First-principles data

## thallium niobium selenide (TlNbSe2) in P-6m2
r2SCAN results
ratio of the second-greatest to the greatest of the three principal plasma energies: 0.84
share of sunlight that a flat surface absorbs: 59 %
transmittance of daylight through a film 200 nm thick: 0.00 %
plasmonic quality −ε1/ε2 at 555 nm: 0.00
reflectance at 555 nm: 42 %
contrast of the reflectance between polarisations at 555 nm: 13 points

## intermetallic Sc4CoRu3 in I4/mmm
Meep, on r²SCAN results
wire-grid extinction ratio at 193 nm: 14.5 dB
wire-grid transmittance at 193 nm: 33 %